dried a-SiO2 slab with a free OH coverage of 1.4 nm⁻² and strained Si exposed at the surface, surface O atom (bonded to Si, and to Ta of the adsorbate; 1.1 Å below the adsorbate-free surface's top heavy atom) beside reacted TaCl5 (inserted into a surface Si-O bond), adsorbed at an areal density of 0.69/nm²
functional: r²SCAN+rVV10
remark: one small patch, and a learned potential made the glass; the surface is metastable, as it has a lower form; other products may be lower
bond length O-Si: 1.62 Å
bond length O-Ta (to the adsorbate): 1.92 Å